We ran MS-PBEl on Re substituting for Nb in Sr2AlNbO6 in Fm-3m (1 in 4) (remark: doubtful: it includes the strain energy of another functional's geometry) and found that its substitution energy is 5.82 eV.
When Ta substituting for Zr in ZrSnSe4 in Pmn21 (1 in 4) is calculated with MACE-MPA-0 (machine-learned potential) (remark: doubtful: it includes the strain energy of another functional's geometry), the substitution energy is 1.27 eV.